First-principles data

Within HSE12s, La4Zn2O (I4/mmm, No. 139) is found to have a DOS near E_F (about ±0.2 eV) of 0.352 states/eV per atom.

Within LDA (VWN), CuAl2-type AgIn2 is found to have a DOS near E_F (about ±0.2 eV) of 0.405 states/eV per atom.

Mg2EuAs2 (P-3m1, No. 164) (-0.5% (0001) biaxial strain) was studied in PBEsol+SOC, where its DOS near E_F (about ±0.2 eV) equals 1.025 states/eV per atom, its largest atomic spin magnetic moment equals 6.535 Bohr magnetons and its magnitude of the largest atomic orbital magnetic moment equals 0.300 Bohr magnetons.

Within BEEF-vdW, Au2HgSnS3Te (Cm, No. 8) is found to have a DOS near E_F (about ±0.2 eV) of 0.108 states/eV per atom.